Simulation summary

crystal  case  theory  remark  binding energy of the Ni 2p3/2 photoemission line (zero at the Fermi level, calibrated using one measured line) [eV]
bare Ni(111)  surface Ni atom (bonded to 9 Ni, and to N of the adsorbate; 0.1 Å above the adsorbate-free surface's top heavy atom; one of 4 alike) beside the adsorbed product of the step N2H4 → NH2* + NH2* (N2H4 dissociates at its N-N bond), coverage 1.20 per nm²  RPBE ΔSCF on r²SCAN+rVV10 geometries  its calibration, in a metal, may not carry over; the product may have lower forms; about the mean of a spin-split line  852.17